NiIr3 in I4/mmm by r2SCAN -> magnetic moment 0.32 μB per atom
Al5Ag5Sr2 in Amm2 by r2SCAN -> optical dielectric constant (real part, 633 nm) -2.5, imaginary part of the relative permittivity at 633 nm 26
Co9MoV2 in P4/mmm by r2SCAN -> ΔE_f 0.04 eV atom⁻¹
Tl3WO3F3 in R3 by r2SCAN shifted to the HSE06 gap -> real part of the refractive index at 589 nm with the electric field perpendicular to c 2.12, refractive index along the c axis at 589 nm 2.01
Al2ZnMgY4 in R-3m by r2SCAN -> optical dielectric constant (real part, 633 nm) 1.9, imaginary part of the relative permittivity at 633 nm 26
TlPb2LaBr8 in P2/m by r2SCAN shifted to the HSE06 gap with spin–orbit coupling -> refractive index at 22° from [001] at a wavelength of 589 nm 2.16, n (λ = 589 nm, E at 23° to a) 2.19, index of refraction along b at a wavelength of 589 nm 2.22
SnTa2Ti in Cmcm by r2SCAN -> ΔE_f -0.15 eV atom⁻¹
UMgCsBr6 in P-31c by r2SCAN+U -> occupied Br 4p band centre relative to the VBM -3.33 eV